Simulation summary

SrGdAl3O7 melilite [Cmm2, no. 35] was studied in r2SCAN, where its Vzz(Sr) equals -7.29 ×10²¹ V/m², its asymmetry parameter η of the Sr EFG tensor equals 0.43, its Sr NQCC (absolute value) equals 53.8 MHz, its highest pure quadrupole resonance frequency of strontium equals 8.83 MHz, its Vzz(Gd) equals -26.2 ×10²¹ V/m² and its asymmetry parameter η of the Gd EFG tensor equals 0.33.
Within r2SCAN+rVV10, CsRbGeOS2 [C2/m, no. 12] is found to have a Vzz(O) of -9.30 ×10²¹ V/m², an asymmetry parameter η of the O EFG tensor of 0.91, an O NQCC (absolute value) of 5.75 MHz and a highest pure quadrupole resonance frequency of oxygen of 1.54 MHz.
Within r2SCAN, MnNi3 [C2/m, no. 12] is found to have a Vzz(Mn) of -0.76 ×10²¹ V/m², an asymmetry parameter η of the Mn EFG tensor of 0.38, a Mn NQCC (absolute value) of 6.05 MHz and a highest pure quadrupole resonance frequency of manganese of 1.77 MHz.
ScNb5 [Cmmm] was studied in r2SCAN, where its Vzz(Sc) equals 1.25 ×10²¹ V/m², its asymmetry parameter η of the Sc EFG tensor equals 0.44, its Sc NQCC (absolute value) equals 6.64 MHz and its highest pure quadrupole resonance frequency of scandium equals 1.39 MHz.
CoNb3Te8 [P-6m2, no. 187] was studied in r2SCAN+rVV10, where its Vzz(Co) equals 4.36 ×10²¹ V/m², its asymmetry parameter η of the Co EFG tensor equals 0.00, its Co NQCC (absolute value) equals 44.3 MHz and its highest pure quadrupole resonance frequency of cobalt equals 9.48 MHz.
Within r2SCAN+U+rVV10, jokokuite (MnSO4·5H2O) is found to have a Vzz(S) of 0.67 ×10²¹ V/m², an asymmetry parameter η of the S EFG tensor of 0.91, a S NQCC (absolute value) of 1.12 MHz and a highest pure quadrupole resonance frequency of sulfur of 0.633 MHz.
NaAcTiO4 [P4/nmm] was studied in r2SCAN, where its Vzz(Ti) equals 2.34 ×10²¹ V/m², its asymmetry parameter η of the Ti EFG tensor equals 0.00, its Ti NQCC (absolute value) equals 14.0 MHz and its highest pure quadrupole resonance frequency of titanium equals 2.99 MHz.
Within r2SCAN+rVV10, KTl2VO4 [Pmn2_1, no. 31] is found to have a Vzz(K) of 2.65 ×10²¹ V/m², an asymmetry parameter η of the K EFG tensor of 0.40, a K NQCC (absolute value) of 3.87 MHz, a highest pure quadrupole resonance frequency of potassium of 1.98 MHz, a Vzz(Tl) of -15.0 ×10²¹ V/m² and an asymmetry parameter η of the Tl EFG tensor of 0.73.
Mn3O5F [C2/m, no. 12] was studied in r2SCAN+U, where its Vzz(F) equals 10.8 ×10²¹ V/m² and its asymmetry parameter η of the F EFG tensor equals 0.90.
Within r2SCAN, Hf4GaAl [P4/mcc, no. 124] is found to have a Vzz(Hf) of 11.7 ×10²¹ V/m², an asymmetry parameter η of the Hf EFG tensor of 0.75, a Hf NQCC (absolute value) of 956 MHz, a highest pure quadrupole resonance frequency of hafnium of 192 MHz, a Vzz(Ga) of 7.76 ×10²¹ V/m² and an asymmetry parameter η of the Ga EFG tensor of 0.00.
Within r2SCAN+rVV10, C28H22CuN4O6 [P-1, no. 2] is found to have a Vzz(Cu) of -12.1 ×10²¹ V/m², an asymmetry parameter η of the Cu EFG tensor of 0.10, a Cu NQCC (absolute value) of 64.4 MHz and a highest pure quadrupole resonance frequency of copper of 32.3 MHz.
PrZnSn [P6_3/mmc, no. 194] was studied in r2SCAN, where its Vzz(Zn) equals 2.21 ×10²¹ V/m², its asymmetry parameter η of the Zn EFG tensor equals 0.00, its Zn NQCC (absolute value) equals 6.51 MHz, its highest pure quadrupole resonance frequency of zinc equals 1.95 MHz, its Vzz(Sn) equals -5.29 ×10²¹ V/m² and its asymmetry parameter η of the Sn EFG tensor equals 0.00.